elemental silver (#225), substitutional Ru atom (Ru_Ag) / r2SCAN meta-GGA (remark: the same calculation in PBEsol missed its lab check) / elastic dipole P, with Pij = P δij (positive for expansion of the host) -1.8 eV
rock-salt TiC (Fm-3m), Co on Ti's site / r2SCAN meta-GGA (remark: not checked against measurements) / elastic dipole P, with Pij = P δij (positive for expansion of the host) -6.2 eV
tantalum metal (#229), substitutional Fe atom (Fe_Ta) / RPBE (remark: the same calculation in PBEsol missed its lab check) / elastic dipole P, with Pij = P δij (positive for expansion of the host) -9.4 eV
diamond-cubic germanium, Ti at an interstitial site (Ti_i), in the most stable geometry along its diffusion pathway / HSE06 hybrid DFT (remark: the same calculation in r2SCAN missed its lab check) / principal value of the isotropic elastic dipole tensor, P, for q = +1 and EF = E_VBM (positive = expansive) 5.9 eV
copper (#225), substitutional Mo atom (Mo_Cu) / RPBE (remark: the same calculation in PBEsol missed its lab check) / elastic dipole P, with Pij = P δij (positive for expansion of the host) 3.9 eV
platinum (#225), substitutional Sc atom (Sc_Pt) / GGA-PBEsol (remark: this method missed its lab check) / elastic dipole P, with Pij = P δij (positive for expansion of the host) 3.3 eV
diamond cubic silicon (#227), Ru at an interstitial site (Ru_i), lowest-energy configuration for each charge state / HSE06 hybrid DFT / triply degenerate eigenvalue of the elastic dipole tensor (q = 0, > 0 for dilatation of the crystal) 1.7 eV
nickel (#225), substitutional Fe atom (Fe_Ni) / RPBE (remark: this method missed its lab check) / elastic dipole P, with Pij = P δij (positive for expansion of the host) 1.0 eV
cubic carbon (C) (Fd-3m), substitutional Mn atom, most stable geometry for each charge state / HSE06 hybrid DFT / principal value of the isotropic elastic dipole tensor, P, for q = +1 and EF = E_VBM (positive = expansive) 26.1 eV
zinc-blende SiGe (F-43m), Mn on Si's site, an ordered alloy, in its lowest form at each charge / r2SCAN meta-GGA (remark: not checked against measurements) / principal value of the isotropic elastic dipole tensor, P, for q = -2 and EF = E_VBM (positive = expansive) 3.6 eV
calcium fluoride (#225), O substitutional on F (O_F), lowest-energy configuration for each charge state / HSE06 hybrid DFT (remark: not checked against measurements) / principal value of the isotropic elastic dipole tensor, P, for q = -1 and EF = E_VBM (positive = expansive) 3.1 eV
CaF2-type nickel disilicide, Cr substitutional on Ni (Cr_Ni) / GGA-PBEsol (remark: not checked against measurements) / elastic dipole P, with Pij = P δij (positive for expansion of the host) -2.7 eV
cubic indium(III) phosphide (#216), Na at an interstitial site (Na_i), in the most stable geometry along its diffusion pathway / HSE06 hybrid DFT (remark: the same calculation in r2SCAN missed its lab check) / principal value of the isotropic elastic dipole tensor, P, for q = +1 and EF = E_VBM (positive = expansive) 7.2 eV
cubic gallium(III) phosphide, N substitutional on P (N_P), lowest-energy configuration for each charge state / DD-r2SCAN (remark: not checked against measurements) / triply degenerate eigenvalue of the elastic dipole tensor (q = 0, > 0 for dilatation of the crystal) -12.4 eV
magnesia (#225), Au substitutional on Mg (Au_Mg), lowest-energy configuration for each charge state / DD-r2SCAN (remark: the spin is unsure; the supercell may bias an open shell's anisotropy; not checked against measurements) / principal value of the isotropic elastic dipole tensor, P, for q = +1 and EF = E_VBM (positive = expansive) 8.1 eV
fcc aluminum, H at an interstitial site (H_i), in the most stable geometry along its diffusion pathway / GGA-PBEsol (remark: a rival form or path lies close; this method missed its lab check) / elastic dipole P, with Pij = P δij (positive for expansion of the host) 2.2 eV